Calculated properties

formula; symmetry; system; method; remark; result
the reaction Ti(CH3)2* → Ti(CH2)(CH3)* + H* on Si/Ti-terminated C54-TiSi2(131) (axes a < b < c); -; -; r2SCAN+rVV10//rev-vdW-DF2; "the same calculation in rev-vdW-DF2 missed its lab check; the barrier may be too low, as DFT didn't follow the whole path"; activation barrier from the adsorbed reactant 1.05 eV
Si nitride Si-N scission by HF (Si(NH2)2(OH)-NHSiH3 cluster, aqueous phase); -; microsolvated by 4 extra waters, 1 mol/L etchant, associative route; ωB97M-V/SMD//B3LYP-D4; this method missed its lab check; "Gibbs energy of the third intermediate relative to the separated reactants (adduct, 25 °C) -10.2 kJ/mol; Gibbs energy of the fourth transition state relative to the separated reactants (Si-N breaks, 25 °C) -4.1 kJ/mol; Gibbs energy of the product complex relative to the separated reactants (25 °C) -67.3 kJ/mol"
4H-silicon carbide; -; Au at the Si position, 4H host, spin-1 center with charge -1 at the hexagonal silicon site, roughly Cs symmetric; r2SCAN on HSE06 geometries; the ground state is unsure; "net spin on all the Au atoms 0.44 electrons; net spin on all the C atoms 1.39 electrons; net spin on all the Si atoms 0.17 electrons"
reaction CH3OH* → CH3* + OH* on Ru(0001) precovered with 3.1 Me-amd per nm²; -; 1.59 nm² cell, Me-amd: N,N'-dimethylacetamidinate; harmonic transition-state theory on r2SCAN+rVV10//rev-vdW-DF2; "the same calculation in rev-vdW-DF2 missed its lab check on clean surfaces' barriers; the barrier may be too low, as DFT didn't follow the whole path"; "log10 of the forward rate constant in s⁻¹ (200 °C) -2.0; log10 of the forward rate constant in s⁻¹ (300 °C) 0.5; log10 of the forward rate constant in s⁻¹ (400 °C) 2.2; log10 of the backward rate constant in s⁻¹ (300 °C, per site at unit coverages) -7.5; log10 of the reaction probability per collision from the gas (300 °C, if the layer doesn't block it) -12.0"
wurtzite gallium(III) nitride; -; Ca at the Ga position, charge 0, spin 1/2, about Cs symmetry, nucleus: Ga with 4 N at 1.93 to 1.95 Å, 4.67 Å from the atom with the most spin, mean of 2 alike; HSE06; the isotropic part lacks core polarization; "isotropic ⁶⁹Ga hyperfine coupling a -6.09 MHz; axial ⁶⁹Ga hyperfine coupling b (A∥ = a + 2b) 3.02 MHz"
amorphous ternary oxide containing indium and zinc in a mole ratio of 2 to 1; -; O atom (bonded to 3 In and 1 Zn at 2.03 to 2.31 Å), no defects, quench #4; r2SCAN; "such values missed their lab check; a learned potential made the glass"; "quadrupole coupling C_Q of ¹⁷O 2.83 MHz; field-gradient asymmetry η 0.48"
oxygen interstitial close to the amorphous HfO2/amorphous InGaZnO4 interface; -; amorphous InGaZnO4 layer, 4.5 Å away from interface 2, bonded to 2 oxygen when the charge is +2, and to 1 indium and 2 zinc when it is -2; HISS; "one site in one model; a metastable level in HSE06; its depth differs with its charge; the same calculation in HSE06 missed its lab check"; transition level above valence band of amorphous InGaZnO4 (0/-1) 2.36 eV
amorphous InGaZnO4 generated with a cooling rate of 3 K/ps; -; "Ga atom (bonded to 4 O; 3.73 Å from the defect) at interstitial H (charge +1; as a hydroxyl; nearest metals Ga at 2.2 Å, Zn at 2.4 Å, Zn at 2.4 Å, Zn at 2.5 Å and In at 2.7 Å)"; r2SCAN; "not checked against measurements; a learned potential made the glass; without the cell's charged background, about 0.2 eV higher per unit of positive charge; with the core hole its sign may differ"; "initial-state Ga 1s binding-energy shift (relative to its element's mean in the defect-free film) 0.22 eV; initial-state Ga 1s binding-energy shift (relative to the same atom without the defect) 0.12 eV"
TaSi2; P6222; S migration by the interstitial mechanism, at rest S takes a site of Si and pushes that atom out, in the fastest direction, along [001]; RPBE + harmonic transition-state theory on rescaled r2SCAN geometries and vibrations; "not checked against measurements; one saddle of the network is mostly a move of host atoms, with an assumed prefactor; most of the impurity would be trapped at vacancies, so a measured diffusivity would be lower; reaching this path from the most stable site may cost more"; "log10 of the diffusivity in m²/s (100 °C) -15.0; log10 of the diffusivity in m²/s (400 °C) -11.6; log10 of the diffusivity in m²/s (800 °C) -10.0; activation energy of diffusion (Arrhenius slope at 400 °C) 0.57 eV; log10 of the diffusion prefactor D0 in m²/s (400 °C) -7.3"
amorphous indium gallium zinc oxide with an atomic ratio of In:Ga:Zn = 1:3:6; -; "Zn atom (bonded to 4 O; 2.65 Å from the defect) at an O vacancy (charge 0; the missing O was bonded to 1 Ga and 3 Zn; nearest metals Zn at 1.5 Å, Ga at 1.6 Å, Zn at 2.0 Å, Zn at 2.7 Å and Zn at 3.5 Å)"; HSE06 on r2SCAN geometries; "such values missed their lab check; a learned potential made the glass; the sign means little, as η is near 1"; quadrupole coupling C_Q of ⁶⁷Zn 30.1 MHz
β-Si3N4(0001) (NH2: 6.0 nm⁻², NH: 6.0 nm⁻²); -; band of the symmetric N-H stretch of weakly hydrogen-bonded NH2 bonded to Si (3 modes per cell) at the reacting site before the step N-H* + SiPh(OMe)3 → N-SiPh(OMe)2* + MeOH, cell area 1.5 nm²; r2SCAN+rVV10; "such values missed their lab check in r2SCAN+rVV10; rough for a hydrogen-bonded group"; anharmonic wavenumber (Morse estimate) 3339 cm-1
aqueous oxidation of the Si-B bond of SiF3-BH3⁻ (a cluster model of boron-doped silicon) by peracetic acid; -; stepwise oxidative pathway, 1 M etchant, 3 added explicit waters; LC-ωPBE-D3(BJ)/SMD//B3LYP-D4; this method missed its lab check; "Gibbs energy barrier at 25 °C (largest rise from the reactants or any minimum reached first) 131.0 kJ/mol; log10 of the Eyring rate per bond in s⁻¹ (25 °C, 1 mol/L of etchant) -10.2"
anatase TiO2 co-doped with 1 Gd on Ti and 1 F on O sites per 16 formula units; -; Pm-symmetry configuration, lowest in energy of those found, stress σ = 0; r2SCAN+rVV10; "not checked against measurements; functionals give different space groups; 4f levels left out"; calculated band gap 2.5 eV
bare anatase TiO2(101); -; "C atom (bonded to O and Co; one of 2 alike) of intact adsorbed CoCp(CO)2, coverage 0.86 per nm²"; PBEsol ΔSCF on r2SCAN+rVV10 geometries; "its lab check passed, but had no case like this; less sure, as electrons probably drifted into a level that the hole pulls down"; core-level C 1s binding energy (from the vacuum level of the adsorbate-free surface, calibrated to one measured line) 292.68 eV
bare Mo(110); -; "band of the symmetric W-F stretch of F bonded to Mo and W (mixed with the Mo-F stretch of F bonded to Mo and W; one mode per cell) at the reacting site after the step WF4* → WF3* + F* (earlier: WF6 dissociates at its bond to F, then the fragment gives F to the face), 1.1 nm² cell"; r2SCAN+rVV10; "not checked against measurements; the product may have lower forms"; infrared intensity (per cell, field normal to the surface) 3.0 km/mol
monoclinic zirconium dioxide; -; Se at the O position, on O bonded to 3 Zr at 2.09 Å on average, magnetization 0 μB per cell at charge +8 and 1 μB per cell at charge +7; DD-r2SCAN; "it has rearranged away from the named sites; one charge is never the lowest (negative U); an unsure charge correction; such barriers missed their lab check, and real ones can be far lower"; Marcus capture barrier (electron capture at charge +8) 0.66 eV
gaseous GaCpMe2; -; name: (cyclopentadienyl)dimethylgallium; CCSD(T)//ωB97X-D3(BJ); not checked against measurements; "vertical ionization energy 8.37 eV; adiabatic ionization energy 7.84 eV; adiabatic electron affinity 0.16 eV; anion vertical detachment energy 1.20 eV"
Zn-S bond breaking by H3PO4(aq) in ZnS modeled as a Zn(OH)(H2O)2-SH cluster; -; 3 additional explicit water molecules, 1 M etchant, alternative to the lowest pathway found, incoming group binds to the metal first; r2SCAN-D4/SMD//B3LYP-D4; "this method missed its lab check; the metal has fewer neighbors than in many solids, so may react far more easily than its film; the metal may hold too few waters; ωB97M-V's barriers on metals are below measured ones"; Gibbs energy barrier at 25 °C (largest rise from the reactants or any minimum reached first) 54.6 kJ/mol
the reaction Al(dmap)* → Al* + dmap* on Al-terminated θ-CuAl2(001) precovered with 2.7 dmap per nm²; -; 1.83 nm² cell, dmap: 1-dimethylamino-2-propoxide; harmonic transition-state theory on RPBE//rev-vdW-DF2; "the surface itself rearranges; the layer rearranges into a higher form than its reference, and a lower one may exist; the search may have missed a lower arrangement of the layer; only an estimate, as no saddle converged; may be too fast, as any rise to the separated fragments isn't counted"; "log10 of the forward rate constant in s⁻¹ (200 °C) -9.6; log10 of the forward rate constant in s⁻¹ (300 °C) -6.2; log10 of the forward rate constant in s⁻¹ (400 °C) -3.8"
a-SiO2 (4.1 OH/nm²); -; "band of the Si-O stretch of OH bonded to Si (mixed with the bend of OH bonded to Si; motion of the slab's own bonds; the higher in wavenumber of 2 such; one mode per cell) at the reacting site after the step O-H* + SiMe3(OMe) → O-SiMe2(OMe)* + CH4, cell area 1.5 nm²"; r2SCAN+rVV10; "such values missed their lab check in r2SCAN+rVV10; one small patch, and a learned potential made the glass; the product may have lower forms"; "harmonic wavenumber 1003 cm-1; harmonic wavenumber with D in place of H 1016 cm-1"
interstitial H near the interface of Si3N4 on Si(111); -; 2.4 Å into the Si from interface 1, bonded to 1 Si at charge +1, bonded to 1 Si at charge -1, Fermi level at the VBM of Si, against H2 molecules; HISS; "one site in one model; not checked against measurements"; "formation energy (charge +1) -0.58 eV; formation energy (charge 0) 1.33 eV; formation energy (charge -1) 2.60 eV"
O_i near the SiO2/Si0.5Ge0.5(001) interface, Si0.5Ge0.5 strained to Si; -; 0.4 Å into the Si0.5Ge0.5 from interface 1, bonded to 1 Ge + 1 Si at charge 0; TASK; "one site in one model; shallow levels aren't counted; includes a wider rearrangement of the stack"; stable charge across the gap of Si0.5Ge0.5 0.00 e
wurtzite-type AlN with strontium substituted on 8.33% and titanium on 8.33% of the cation sites; -; fully relaxed, one Al40Sr4Ti4N48 SQS, lowest unconstrained polarization switching pathway found for 48 f.u.; PBEsol; not checked against measurements; switching barrier 70.7 meV per formula unit
dangling bond on a silicon atom with two Si and one O nearest neighbors, in the vicinity of the HfSiO4/Si(001) interface; -; 0.7 Å into the Si from interface 1, the upper (001) face of Si against HfSiO4, total charge 0, reaction: among the atoms of Si• + HCl, a step that breaks O-Hf and O-H and forms Si-H and Si-Cl; RPBE; "one path at one site in one model; a more direct path may be much lower; not checked against measurements"; energy of the transition state relative to the neutral dangling bond alone and HCl in the gas 1.74 eV
CoCp(CO)2 adsorbed on amorphous HfO2 with 6.7 F per nm²; -; not dissociated, surface concentration 0.84E14 cm-2; rev-vdW-DF2//r2SCAN+rVV10; "not checked against measurements; one small patch, and a learned potential made the glass; the surface is metastable, as it has a lower form"; adsorption energy (negative if bound) -1.00 eV
aqueous-phase reaction of HF and H3O⁺ with the Si cluster model SiH2F-SiH3 that breaks the Si–Si bond; -; associative mechanism, 3 additional explicit waters, preformed etchant complex at 1 mol/L; LC-ωPBE-D3(BJ)/SMD//B3LYP-D4; this method missed its lab check; "Gibbs energy of the reactant complex relative to the separated reactants (25 °C) 34.4 kJ/mol; Gibbs energy of the intermediate relative to the separated reactants (adduct, 25 °C) 44.2 kJ/mol; Gibbs energy of the second transition state relative to the separated reactants (Si-Si breaks and H transfer, 25 °C) 133.2 kJ/mol; Gibbs energy of the product complex relative to the separated reactants (25 °C) -77.8 kJ/mol"
splitting of adsorbed SiF4 into adsorbed SiF3 and one F adatom on the Si-terminated (112) face of tetragonal WSi2 precovered with fluorine at an areal density of 9.6 atoms/nm²; -; surface cell area 1.24 nm²; optB88-vdW//rev-vdW-DF2; "not checked against measurements; the surface itself rearranges; the layer rearranges into a higher form than its reference, and a lower one may exist; an adsorbed state may be short-lived; may include a further rebuilding of the surface"; reaction energy (each species adsorbed separately) 0.84 eV
In-substituted wurtzite GaN (16.7% cation-site substitution); -; (0001) film, equibiaxial strain -3%, one SQS realization (Ga40In8N48), lowest unconstrained path found for polarization switching in 48 f.u.; r2SCAN; not checked against measurements; switching barrier 127.5 meV per formula unit
the reaction Al(CH3)2Cl* → Al(CH3)Cl* + CH3* on Al-terminated RuAl(100) precovered with 2.5 (EtCp) per nm²; -; 1.61 nm² cell; RPBE//rev-vdW-DF2; "the barrier may be too high, as the path starts above the reactants' lowest state; the saddle has no imaginary mode on a rigid slab; the layer rearranges into a higher form than its reference, and a lower one may exist; the search may have missed a lower arrangement of the layer"; energy of the transition state relative to the gas-phase reactant 2.14 eV
hydrogenated amorphous SiC with 42 atomic percent hydrogen (simulated as Si40C44H60); -; reaction Si-C + H2S → Si-SH + H-C of one molecule with one Si-C bond, single typical site, bond length 1.88 Å, first shell of target Si: 4 C, of leaving C: 2 H and 2 Si, angles to the bond at C: 107°, 108°, 111°; r2SCAN+rVV10; "barely checked against measurements; the glass is a bond-switching model; probably about 0.2 eV too low, to judge by coupled cluster on molecules"; "transition-state energy (relative to the free gas and the empty glass) 2.72 eV; activation barrier (from the molecule's lowest state beside the bond) 2.95 eV"
M-phase (P21/c) ZrO2 (-111) film with 6 layers of metal ions and vacuum on both sides; -; bare, doped with 1 Al for Zr and 1 F for O per 44 Å² cell, dopants in the middle layers; r2SCAN+rVV10; not checked against measurements; "shortest distance from Al to F 1.90 Å; mean change in the bond vectors far from the dopants 0.04 Å"
aluminum arsenide; F-43m; substitutional Si on the As site at the As-core 30° Shockley partial, Burgers vector 1/6⟨112⟩, line along ⟨110⟩, glide plane (111), core structure: glide set, with its core atoms paired along the line, one defect per 16.1 Å of line; HSE06 on r2SCAN geometries; not checked against measurements; "most stable charge state (at the core, Fermi level at mid-gap) -1 e; most stable charge state (in the bulk, Fermi level at mid-gap) -1 e; transition level above the bulk valence band (0/-1, in the bulk) 0.29 eV"